Within r2SCAN meta-GGA, cubic CsNbCl₆ (F4̄3m) is found to have a net magnetization of 0.00 μB/atom.
Within optB86b-vdW, GaI2Br (C2/m) is found to have a net magnetization of 0.00 μB/atom.
Within GGA-PBE, MgC2N4H2 (P-4) is found to have a net magnetization of 0.00 μB/atom.
AuAsTe (Pca21) was studied in optB88-vdW, where its net magnetization equals 0.00 μB/atom.
zircon-type LuAsO₄ was studied in HSE06 hybrid DFT, where its net magnetization equals 0.00 μB/atom.
monoclinic Li₂HgGeSe₄ (Pc) was studied in r2SCAN meta-GGA, where its net magnetization equals 0.00 μB/atom.
tetragonal LiTbAs (P4/nmm) was studied in GGA-PBE (remark: 4f moments left out), where its net magnetization equals 0.00 μB/atom.
Within r2SCAN meta-GGA, tetragonal MoGaSb (P4/nmm) is found to have a net magnetization of 0.00 μB/atom.
Within r2SCAN+D4, HgWTe2 (P-6m2) is found to have a net magnetization of 0.00 μB/atom.
Within r2SCAN meta-GGA, trigonal Ca₃NH (P3m1) is found to have a net magnetization of 0.00 μB/atom.
cubic TlPF₆ (Pa3̄) was studied in r2SCAN meta-GGA, where its net magnetization equals 0.00 μB/atom.
Within r2SCAN meta-GGA, triclinic Fe(OH)₂Cl·H₂O (P1) is found to have a net magnetization of 0.00 μB/atom.